Calculated properties

| Crystal | System | Functional | Remark | Result |
|---|---|---|---|---|
| model SiOCH: methylated a-SiO2, 2.8 Si-CH3 nm⁻², 1.4 OH nm⁻² | reaction BuPO3H2 → O2P(OH)Bu* + H* (by O-H scission, opening one of the surface's Si-O bonds; BuPO3H2 = butylphosphonic acid), 1.45 nm² of surface per supercell | rev-vdW-DF2//r2SCAN+rVV10 | r2SCAN+rVV10 missed its lab check on barriers; a lower path may exist; one patch of a glass that a learned potential made; the slab may have a lower form | ΔE‡ (from the adsorbed state) 1.55 eV; E_TS relative to the separated reactants 0.36 eV |
| β-Si3N4(0001) with 6.0 NH2 and 6.0 NH per nm² | etch step (*N)2(*NH)Si(OCH3) + HF(g) → (*N)2(*NH)SiF + CH3OH(g) (HF replacing OCH3), 1.50 nm² cell | HSE06-D3(BJ)//r2SCAN+rVV10 with a ωB97M-V cluster correction | r2SCAN+rVV10 missed its lab check on barriers | intrinsic activation barrier (referenced to the adsorbed reactants) 1.98 eV; TS energy relative to isolated reactants 1.35 eV; transition-state energy relative to the adsorbed products 2.19 eV |
| amorphous HfF4 | ligand transfer F* + SiCl2(CH3)2 → Cl* + SiFCl(CH3)2, which hands Cl to a top Hf atom (originally bonded to 6 F), periodic surface cell, 1.39 nm² in area | ωB97M-V//r2SCAN+rVV10 | r2SCAN+rVV10 missed its lab check on barriers; one site of one small amorphous model | ΔE‡ relative to the adsorbed state 0.63 eV; transition state energy with respect to the separated reactants -0.13 eV; E_TS − E_products(ads) 0.93 eV; effective activation energy E_a,eff (largest uphill climb from any state to a later one, desorption included) 0.78 eV |
| Cl-passivated Ge(110) | reaction SiCl2(g) + Cl* → SiCl3* (insertion in a surface bond) at a surface Ge atom, slab model with a 1.36 nm² lateral cell | HSE06-D3(BJ)//r2SCAN+rVV10 | not checked against measurements; includes the strain of a crowded layer | transition-state energy relative to the adsorbed state 0.50 eV; E_TS relative to separated reactants 0.07 eV; backward reaction barrier 1.78 eV; overall energy barrier (largest rise from any state to a later one) 0.50 eV |
| Si(100)-(2×1), with one H on each dimer atom | reaction Mo(NMe2)4 → Mo(NMe2)3* + NMe2* (opening one of the surface's Si-Si bonds; Mo(NMe2)4 = tetrakis(dimethylamido)molybdenum), 1.18 nm² cell | HSE06-D3(BJ)//r2SCAN+rVV10 | r2SCAN+rVV10 missed its lab check on barriers; a higher saddle may lie on the way; a structure isn't fully relaxed; an electron probably moves on adsorption; an unconfirmed saddle | ΔE‡ (from the adsorbed state) 1.11 eV |
| clean W(110) | reaction HfCp(OMe)3 → HfC8H12O3* + H* + H* (in which further bonds part too; HfCp(OMe)3 = (cyclopentadienyl)trimethoxohafnium), 1.13 nm² of surface per supercell | r2SCAN+rVV10 | this method missed its lab check on barriers | ΔE‡ (from the adsorbed state) 0.56 eV; E_TS relative to the separated reactants -3.29 eV |
| clean Ru(0001) | reaction Ru(cymene)(chd) → Ru(cymene)* + chd* (Ru(cymene)(chd) = (1,3-cyclohexadiene)(p-cymene)ruthenium), 1.01 nm² of surface per supercell | optB88-vdW//r2SCAN+rVV10 | r2SCAN+rVV10 missed its lab check on barriers; a higher saddle may lie on the way; crowded by its periodic images; the adsorbed molecule has a nearly broken bond | ΔE‡ (from the adsorbed state) 0.68 eV |
| clean Cu(111) | reaction MoCp2H2 → C10H11Mo* + H* (by C-H scission; MoCp2H2 = bis(cyclopentadienyl)dihydridomolybdenum), 0.88 nm² of surface per supercell | optB88-vdW//r2SCAN+rVV10 | r2SCAN+rVV10 missed its lab check on barriers | ΔE‡ (from the adsorbed state) 0.96 eV; E_TS relative to the separated reactants -0.26 eV |
| clean Pt(111) | reaction HfCp2Me2 → C12H15Hf* + H* (by C-H scission; HfCp2Me2 = bis(cyclopentadienyl)dimethylhafnium), 1.07 nm² of surface per supercell | optB88-vdW//r2SCAN+rVV10 | r2SCAN+rVV10 missed its lab check on barriers; a lower, reacted state exists; its electronic state is in doubt | ΔE‡ (from the adsorbed state) 0.43 eV |
| hydroxylated ZrO2(-111) in the monoclinic phase, with 4.5 bridging OH/nm² | reaction O-H* + HfCp(OMe)3 → O-Hf(OMe)3* + CpH (HfCp(OMe)3 = (cyclopentadienyl)trimethoxohafnium), 1.33 nm² of surface per supercell | optB88-vdW//r2SCAN+rVV10 | r2SCAN+rVV10 missed its lab check on barriers; includes a rearrangement of the surface | ΔE‡ (from the adsorbed state) 0.72 eV |
| hydroxylated HfO2 (monoclinic) (001), 7.6 bridging OH/nm^2 | reaction O-H* + Ti(OiPr)4 → O-Ti(OiPr)3* + iPrOH (first ligand exchange), slab model with a 1.06 nm² lateral cell | HSE06-D3(BJ)//r2SCAN+rVV10 | r2SCAN+rVV10 missed its lab check on barriers; a lower path may exist; crowded by its periodic images | transition-state energy relative to the adsorbed state 0.48 eV; E_TS relative to separated reactants -2.18 eV; barrier for the back reaction of the adsorbed products 0.60 eV |
| clean (001) surface of anatase TiO2 | etch step *TiF + HF(g) → *TiF-F + H (on 1 OH) (HF splitting its H-F bond; once the site has reacted with 1 HF), periodic surface cell, 1.28 nm² in area | r2SCAN+rVV10 | not checked against measurements; a barrierless path may exist; a lower path may exist | ΔE‡ relative to the adsorbed state 0.88 eV; transition state energy with respect to the separated reactants 0.11 eV; backward reaction barrier 1.14 eV |